Simulation summary

We ran PBEsol on MnPb4Se4Te in I-4, #82 and found that its lowest optical phonon frequency at Γ (imaginary shown as negative) is 24.44 1/cm. When Al5CuNi2 in Imm2, #44 is calculated with r2SCAN, the atomic volume is 13 Å³/atom. When SrH2S2 in P-3m1, #164 is calculated with vdW-DF, the K0 is 16 GPa. We ran r2SCAN on Zn4O3S in I-42m, #121 and found that its atomic volume is 13 Å³/atom. We ran r2SCAN on La6SbBi5 in C2/m (-0.75% uniaxial strain along [100]) and found that its lattice parameter along the a axis is 8.071 Å, its unit cell dimension b is 14.11 Å, its length of lattice vector c is 8.156 Å, its mass density is 7.583 g cm⁻³, its average distance from each atom to its closest neighbor is 3.302 Å and its min. Sb–1NN distance is 3.289 Å. We ran LMBJ on Ga2SSe2 in I41md, #109 (2 GPa) and found that its calculated bandgap is 3.0 eV. When AgCo7 in P-6m2, #187 (-1.2% strain applied along the [11-20] axis) is calculated with EAM (force field), the elastic strain energy is 0.749 meV per atom and the σ (uniaxial, tension positive) is -1.731 GPa. We ran r2SCAN on Li2CdSiS2Se2 in Cc and found that its effective mass of electrons is 0.24 mₑ. We ran HSE06 on TiInCl6 in R-3 and found that its electronic density of states near the Fermi level (within about 0.2 eV) is 0.234 states/eV per atom, its G_Hill is 18.07 GPa, its Hill-averaged Young's modulus is 42.08 GPa, its second-order elastic constant C11 is 38.75 GPa, its second-order elastic constant C12 is 1.79 GPa and its second-order elastic constant C13 is 15.68 GPa. We ran r2SCAN on TaMnIrRh in I-4m2 (remark: doubtful: it relaxed to a cell whose proportions differ from the given one's by over 8%) and found that its electronic density of states near the Fermi level (within about 0.4 eV) is 0.485 states/eV per atom, its G_Hill is 93.91 GPa, its Hill-averaged Young's modulus is 248.6 GPa, its maximum site-projected spin moment is 4.040 Bohr magnetons, its Poisson's ratio (Voigt–Reuss–Hill average) is 0.324 and its polycrystalline P-wave velocity is 4.954 km s⁻¹. We ran mBEEF on Bi2Al2Au5Co in P3m1, #156 (in the unit cell of CoAu5In2Bi2) (remark: doubtful) and found that its electronic density of states near the Fermi level (within about 0.2 eV) is 0.428 states/eV per atom. We ran SCAN on rutile-type SiO2 (remark: doubtful: it includes the strain energy of another functional's geometry) and found that its energy relative to the P1 phase is 64.04 meV per atom. When Cd2Hg2S3Te in P4mm, #99 is calculated with PBEsol, the electronic density of states near the Fermi level (within about 0.2 eV) is 0.179 states/eV per atom. When Sn4Fe in P4/mcc, #124 (biaxial ε∥ = +1.5%, (001) plane) is calculated with WC, the electronic density of states near the Fermi level (within about 0.2 eV) is 0.458 states/eV per atom. We ran LAK on CdGeS2 in P4/mmm, #123 and found that its electronic density of states near the Fermi level (within about 0.2 eV) is 0.029 states/eV per atom. When Al5Ga2Sb7 in R3m, #160 ((0001) plane strained biaxially by +2%, remaining dimensions unchanged) is calculated with PBEsol (remark: doubtful: the gap is so narrow that the bands may be inverted), the hole effective mass mh* harmonically averaged over directions is 0.092 mₑ. We ran BEEF-vdW on Cu2FeSc8 in C2/m, #12 and found that its electronic density of states near the Fermi level (within about 0.4 eV) is 0.858 states/eV per atom. When Nb2WGe2Si4 in C2/m, #12 is calculated with r2SCAN, the min. W–1NN distance is 2.654 Å and the longest W–X distance (X = first-shell neighbor) is 2.732 Å. When InSbSeTe2 in C2, #5 is calculated with PBEsol, the atomic volume is 30 Å³/atom. When HgZn5STe3Se2 in Pm is calculated with PBEsol, the effective mass of electrons is 0.06 mₑ. We ran PBEsol on CoCrCaC2 in I-4m2, #119 and found that its atomic volume is 12 Å³/atom. When Ga2Ni3IrMn2 in P-4m2, #115 is calculated with PBEsol+DMFT, the long-time d-shell moment in the paramagnet (maximum over sites) is 3.411 Bohr magnetons and the largest equal-time local magnetic moment of any d shell is 3.595 Bohr magnetons. When CdZn3O4 in P-4m2 (-0.75% biaxial strain in the (001) plane) is calculated with PBEsol, the elastic strain energy is 0.391 meV per atom and the avg. in-plane stress (+ = tension) is -0.615 GPa. When Al4TlRh5 in P4/mmm, #123 (+2.4% [100]/[001] shear strain) is calculated with HSE06, the calculated bandgap is 0.0 eV.